HISS+SOC gives a (100)-oriented surface of Sr$_{5}$O$_{4}$ (space group I4/m, no. 87) (8.2-Å-thick slab) an electron affinity (EA) of 1.4 eV. DFT (LDA) gives an ultrathin sheet of Pt$_{3}$TeS$_{5}$ (space group Cm, no. 8) (1L nanosheet) (remark: doubtful) an electron affinity (EA) of 4.4 eV. BLYP gives a (100)-oriented surface of SrTcO$_{3}$ (space group C2/m, no. 12) (6.1-Å-thick slab) an electron affinity (EA) of 2.3 eV. DFT (PBEsol) gives the (110) surface of MgGeN2 (space group I-42d) (8.3 Å film) an electron affinity (EA) of 3.6 eV.